Simulation summary

As measured, Ta2O5 (phase not stated) has an electron affinity of 3.3 eV. When Ta<sub>2</sub>O<sub>5</sub>(010) (Cmmm, orthorhombic) (19.7 Å thick film) is calculated with DFT (PBEsol), the electron affinity is 4.76 eV.
When a free-standing 2D crystal of ScTeCl (+1% in-plane biaxial strain) is calculated with DFT (PBE) (remark: doubtful), the electron affinity is 3.81 eV.
We ran HSE06@PBE on ordered GaP<sub>0.8</sub>Sb<sub>0.2</sub>(100) (Imm2, orthorhombic) (4.0 Å thick film) and found that its electron affinity is 3.49 eV.
When zinc-blende BP(110) (F-43m, cubic) (8.0 Å thick film) is calculated with PBE+D3(BJ), the electron affinity is 5.13 eV.
In experiments on InN (P63mc), the electron affinity is 5.8 eV (approximate). We ran HSE06 hybrid DFT on InN(110) (F-43m, cubic) (7.1 Å thick film) and found that its electron affinity is 4.53 eV.
When ordered GaP<sub>0.5</sub>As<sub>0.5</sub>(11-20) (P3m1, trigonal) (7.8 Å thick film) is calculated with HSE06@PBE, the electron affinity is 3.55 eV.
When ordered Mg<sub>0.5</sub>Zn<sub>0.5</sub>O(11-20) (P3m1, trigonal) (6.5 Å thick film) is calculated with HSE06@PBE, the electron affinity is 3.22 eV.
We ran DFT (PBE) on the (0001) surface of hexagonal LaCl3 (P63/m) (8.8 Å film) and found that its electron affinity is 3.44 eV.